{"compound": "rhombohedral Ti3Co2PtGe3 (titanium cobalt platinum germanide)", "space_group": "R32", "method": "DFT-r2SCAN", "ΔHf [eV per atom]": -0.60}
{"compound": "cubic intermetallic Ir4Sn7Pb", "space_group": "P-43m", "method": "DFT-PBEsol", "ΔHf [eV per atom]": -0.24}
{"compound": "tetragonal intermetallic TaIrRhAl", "space_group": "I-4m2", "method": "vdW-DF3-opt2", "ΔHf [eV per atom]": -0.75}
{"compound": "hexagonal intermetallic SrSn5", "space_group": "P6/mmm", "method": "DFT-r2SCAN", "ΔHf [eV per atom]": -0.20}